With DFT-r2SCAN, we obtain for a neutral As vacancy (VAs) (site 5 of 5) in orthorhombic In2Ga5P2As5 (Imm2) (28-atom supercell) a mean radial shift ⟨Δr⟩ of the defect's first neighbours (negative if inward) of -0.148 angstrom and a maximum atomic displacement in the host lattice of 1.067 angstrom.